Simulation summary

crystal & symmetry & functional & result \\
\hline
Ag$_{3}$O$_{12}$SrTi$_{4}$ & Im$\bar{3}$, no. 204 & r2SCAN & nearest neighbours (Ti–O) 1.97 Å; nearest neighbours (Ag–O) 2.18 Å; nearest neighbours (Sr–O) 2.66 Å \\
AlIn$_{2}$Y$_{2}$ & C2/m, no. 12 & r2SCAN & mean Bader charge (Y) 1.52 e; mean Bader charge (In) -1.45 e; mean Bader charge (Al) -0.14 e \\